DFT results

* tetragonal magnesium fluoride (110) with a tetragonal zinc fluoride (110) overlayer: r2SCAN+rVV10 with HSE06 band edges valence band offset ΔE$_{v}$ (positive if lower in MgF$_{2}$) 0.810 eV, conduction band offset ΔE$_{c}$ (positive if lower in MgF$_{2}$) -2.67 eV
* cubic SrTl (111)/hexagonal praseodymium (0001): r2SCAN+rVV10 work of separation W$_{sep}$ 1.69 J/m2, minimum atom–atom distance between film and substrate 3.13 angstrom, work function of SrTl minus that of Pr 0.194 eV